Computed values

According to SevenNet-l3i5 (machine-learned potential), the NbPt₈ (0 0 1) surface (I4/mmm, #139) (3.9 Å slab) has a surface energy of 1.77 J/m2.
According to HSEsol, the NiAlGe (1 1 0) surface (F-43m, #216) (3.9 Å slab) (remark: doubtful: it includes the strain energy of another functional's geometry) has a surface energy of 1.59 J/m2.
At the MS-PBEl level, the AlCu (0 1 0) surface (P2₁/m, #11) (8.0 Å slab) (remark: doubtful: it includes the strain energy of another functional's geometry) shows a surface energy of 1.42 J/m2.
According to HSEsol, the (001) surface of K2UO4 (I4/mmm) (19.8 Å film) (remark: doubtful: it includes the strain energy of another functional's geometry) has a surface energy of 0.20 J/m2.
According to MACE-MPA-0 (machine-learned potential), the Zr₂MnRh (1 1 0) surface (P4/mmm, #123) (6.8 Å slab) has a surface energy of 1.72 J/m2.
At the DFT-PBEsol level, the (10-10) surface of TiCrAs (P-62m) (22.7 Å film) shows a surface energy of 2.31 J/m2.
According to DFT-PBEsol, the V₃W₃Mo₂ (0 1 0) surface (Immm, #71) (4.4 Å slab) has a surface energy of 3.25 J/m2.
According to HSEsol, the (100) surface of MgCdZn2O4 (I-4m2) (6.6 Å film) (remark: doubtful: it includes the strain energy of another functional's geometry) has a surface energy of 0.75 J/m2.
At the SevenNet-l3i5 (machine-learned potential) level, the Ni₃Si₄ (11-20) surface (R-3m, #166) (9.0 Å slab) shows a surface energy of 1.44 J/m2.
According to DFT-PBEsol, the BaLaSi₂ (1 0 0) surface (Cmcm, #63) (6.8 Å slab) has a surface energy of 1.03 J/m2.
At the DFT-HSE06 level, the TiTaZnC (11-20) surface (R3m, #160) (9.2 Å slab) (remark: doubtful: it includes the strain energy of another functional's geometry) shows a surface energy of 2.45 J/m2.
According to HSE12+SOC, the ZrPtPdIn (1 1 0) surface (F-43m, #216) (6.9 Å slab) (remark: doubtful: it includes the strain energy of another functional's geometry) has a surface energy of 1.46 J/m2.
According to DFT (LDA), the TiNiGe₂ (1 0 0) surface (P4/nmm, #129) (5.5 Å slab) (remark: doubtful: it includes the strain energy of another functional's geometry) has a surface energy of 2.00 J/m2.
According to vdW-DF3-opt1, the (010) surface of SrMgZn2F8 (Cmmm) (10.6 Å film) (remark: doubtful: it includes the strain energy of another functional's geometry) has a surface energy of 0.55 J/m2.
According to MS-PBEl, the (100) surface of Ti3B4 (Immm) (7.6 Å film) (remark: doubtful: it includes the strain energy of another functional's geometry) has a surface energy of 3.55 J/m2.
According to BLYP, the (001) surface of ε-Ti2N (P42/mnm) (4.5 Å film) (remark: doubtful: it includes the strain energy of another functional's geometry) has a surface energy of 2.28 J/m2.